Computed values

When adsorbed GeF$_{4}$ on alpha-cristobalite SiO$_{2}$(101), 4.9 single SiOH/nm² (coverage 0.61 per nm², reacted: split into GeOHF3 (with OH from the surface, unbound) and F (on Si), 1 Ge-F bond opened) is calculated with HSE06-D3//r2SCAN+rVV10 (remark: the same calculation in r2SCAN+rVV10 missed its lab check; other products may be lower), the energy change on reactive adsorption of the gas-phase molecule (negative if exothermic) is -0.92 eV. When ClF$_{3}$/Si(100)-(2×1) with OH and H on opposite ends of each dimer and every OH on the same side of the row (coverage 0.85 per nm², reacted: split into Cl (on Si) and 3 × F (on Si), 3 Cl-F bonds opened) is calculated with RPBE-D3//r2SCAN+rVV10 (remark: not checked against measurements; other products may be lower), the energy change on reactive adsorption of the gas-phase molecule (negative if exothermic) is -10.15 eV.